First-principles data

| Formula | Symmetry | System | Method | Result |
|---|---|---|---|---|
| BaMgSeS | Pmm2 | - | HSE | calculated bandgap energy 3.0 eV |
| La3Zn2Si | P4/mmm | - | SG4 | formation energy per atom -0.4 eV/atom |
| TiTaGaC | No. 164 | - | MACE-MPA-0 (machine-learned potential) | lowest ω_opt(Γ) (< 0 if imaginary) 73.54 cm-1 |
| NiCu₆Zn | No. 123 | - | r²SCAN | formation energy per atom 0.0 eV/atom |
| Sn₂Ge₃ | No. 44 | - | GGA-PBEsol | V/N 27 Å³ per atom |
| LiLa₂AuO₂Se₂ | No. 115 | +1.6% biaxial strain in the (001) plane | r²SCAN | lattice strain Δd/d0 of the (001) planes -1.833 % |
| Na₂AgCl₃ | No. 71 | -2% biaxial strain in the (001) plane | r2SCAN+rVV10 | calculated bandgap energy 3.0 eV |
| VMoIrRh | No. 47 | - | PET-OMat-S (machine-learned potential) | V/N 14 Å³ per atom |
| CaTiPt₂Sn | No. 119 | - | optB86b-vdW | N(E) within ~0.2 eV of EF 0.755 states/eV per atom |
| NiAs-type PtSn | - | -1.5% biaxial strain in the (0001) plane | GGA-PBEsol | N(E) within ~0.2 eV of EF 0.362 states/eV per atom; average vF 9.649 10⁵ m/s; E_strained − E_unstrained 7.774 meV/atom; mean in-plane stress σ∥ (positive = tensile) -4.224 GPa |
| Hg₂Mg₃S₂Te₃ | No. 44 | - | PET-MAD-S 1.6 (machine-learned potential) | lowest ω_opt(Γ) (< 0 if imaginary) 19.07 cm-1 |
| MgSc₃O | No. 221 | +3% shear strain between [110] and [001] | SevenNet-l3i5 (machine-learned potential) | E_strained − E_unstrained 2.244 meV/atom; shear stress component 1.331 GPa |